Computed values

Within optB88-vdW, the (110) surface of ZrTe2 (C2/m) (10.7 Å film) (remark: doubtful) is found to have an electronic DOS in a window of about ±0.2 eV centered on the Fermi energy of 0.378 states/eV per atom.

Within r²SCAN+rVV10, the (010) facet of Nb$_{2}$CoSi$_{2}$ (C2/m, no. 12) (3.7 Å film) is found to have an electronic DOS in a window of about ±0.2 eV centered on the Fermi energy of 0.809 states/eV per atom.

Within DFT (PBEsol), a (110) film of TiMnIrZn (about 8 Å thick, with Hf for the outermost Ti) is found to have an electronic DOS in a window of about ±0.2 eV centered on the Fermi energy of 0.838 states/eV per atom, a near-E$_{F}$ spin polarization of -55.44 % and a highest spin moment of any atom of 3.145 μ_B.

Within SCAN+rVV10, α-Sn (Fd-3m) is found to have an electronic DOS in a window of about ±0.2 eV centered on the Fermi energy of 0.082 states/eV per atom.

The (100) facet of GdCoSi$_{3}$ (I4mm, no. 107) (6.0 Å film) was studied in hybrid DFT (HSE06), where its electronic DOS in a window of about ±0.2 eV centered on the Fermi energy equals 0.194 states/eV per atom, its near-E$_{F}$ spin polarization equals 13.49 % and its highest spin moment of any atom equals 7.115 μ_B.

The (100) facet of Ca$_{3}$Hf$_{2}$TaN$_{6}$ (C2/m, no. 12) (13.9 Å film) was studied in hybrid DFT (HSE06), where its electronic DOS in a window of about ±0.2 eV centered on the Fermi energy equals 0.113 states/eV per atom.

Within DFT (r2SCAN), La$_{3}$Ni$_{4}$Si$_{2}$ (C2/m, no. 12) is found to have an electronic DOS in a window of about ±0.2 eV centered on the Fermi energy of 0.748 states/eV per atom.

The (001) surface of NbMoSi (Pnma) (16.1 Å film) was studied in hybrid DFT (HSE06), where its electronic DOS in a window of about ±0.2 eV centered on the Fermi energy equals 0.592 states/eV per atom.

The (101) surface of Nb5IrRh4 (P4/mmm) (11.2 Å film) was studied in DFT (r2SCAN), where its electronic DOS in a window of about ±0.2 eV centered on the Fermi energy equals 0.790 states/eV per atom.

Cd$_{2}$OSe (Cmc2$_{1}$, no. 36) was studied in DFT (LDA), where its electronic DOS in a window of about ±0.2 eV centered on the Fermi energy equals 0.070 states/eV per atom.

Within hybrid DFT (HSE06), SnGe (Pmma) is found to have an electronic DOS in a window of about ±0.2 eV centered on the Fermi energy of 0.034 states/eV per atom.

Within HSE12s, a slab cut parallel to the (11$\bar{2}$0) plane of Sc$_{4}$Pt$_{2}$CuZn (about 9 Å thick ({110} on the underlying cubic axes), with Au for the outermost Cu) is found to have an electronic DOS in a window of about ±0.2 eV centered on the Fermi energy of 0.599 states/eV per atom.

Ti$_{6}$Ga$_{2}$C (Fm$\bar{3}$m, no. 225) was studied in hybrid DFT (HSE06), where its electronic DOS in a window of about ±0.2 eV centered on the Fermi energy equals 0.662 states/eV per atom, its near-E$_{F}$ spin polarization equals -13.77 % and its highest spin moment of any atom equals 0.295 μ_B.

Mg$_{4}$FeRh$_{5}$ (P4/mmm, no. 123) was studied in HISS, where its electronic DOS in a window of about ±0.2 eV centered on the Fermi energy equals 0.250 states/eV per atom, its near-E$_{F}$ spin polarization equals 3.84 % and its highest spin moment of any atom equals 3.738 μ_B.

The (110) facet of WAu (Pm$\bar{3}$m, no. 221) (4.5 Å film) was studied in DFT (PBEsol), where its electronic DOS in a window of about ±0.2 eV centered on the Fermi energy equals 1.557 states/eV per atom.

Within hybrid DFT (HSE06), a slab cut parallel to the (110) plane of GaSnBi (about 12 Å thick, with In for the outermost Ga) is found to have an electronic DOS in a window of about ±0.2 eV centered on the Fermi energy of 0.405 states/eV per atom.